Simulation summary

HSE12 gives a (001)-oriented Ti3ZnAl surface (Cmcm, orthorhombic) (7.8-Å-thick slab) a work function of 3.78 eV.

mTASK gives a W substitutional on K in cubic KTO (site fraction 1/8) (remark: doubtful: the moment doesn't fit the electron count, so bands are partly filled on this k-mesh) a computed widest gap near the Fermi level of 2.146 eV and a computed gap between filled and empty levels of 0.000 eV. When KTaO3 (Pm-3m) is measured, the band gap is 3.5 eV (n-type).

r2SCAN meta-GGA gives a neutral Al vacancy in CaMgAl (C2/m) (36-atom cell, from the pure elements) a formation energy of 1.19 eV.

r2SCAN meta-GGA gives Ga2InB3AsSb5 (Pmm2, orthorhombic) a volume of 23.2 Å³ per atom.

PBEsol+SOC predicts that copper metasilicate (Pmma, orthorhombic) (remark: not the ground state) has a largest spin moment on one atom of 0.634 μB and a largest orbital moment on one atom, in size of 0.070 μB.

DFT (PBEsol) predicts that Ru3CuAl2 (P-3m1, trigonal) has a lowest optical phonon at the zone centre (negative if imaginary) of 132.4 cm⁻¹.

r2SCAN meta-GGA predicts that a (100) film of Ba6CaMg (~10 Å slab cut parallel to the {110} planes of the tetragonal parent structure) has a density of states within about 0.2 eV of the Fermi level of 1.639 states/eV per atom.

DFT (PBEsol) predicts that a neutral Sb antisite on the Sc site (3-fold site) in Sc3C2Sb (P6_3/mmc, hexagonal) (36-atom supercell) has a density of states within about 0.4 eV of the Fermi level of 0.420 states/eV per atom.

r2SCAN meta-GGA predicts that a neutral Mn-on-Na antisite (site 1 of 3) in Na2MnSiSe4 (P-4) (32-atom cell) has a mean outward shift of the defect site's first shell of neighbours of -0.225 Å and a largest shift of a host atom of 0.240 Å.

r2SCAN meta-GGA gives Zr2CuS4 (I41/amd) a lattice constant a of 7.352 Å and a lattice constant c of 10.41 Å.

HSE06+D3 gives BiSb5Se4S2Te3 (P1, triclinic) a mean electron effective mass of 0.15 electron masses.

PET-OMat-S (machine-learned potential) gives ZrTa2C3 (C2/c, monoclinic) a formation energy of -0.77 eV per atom.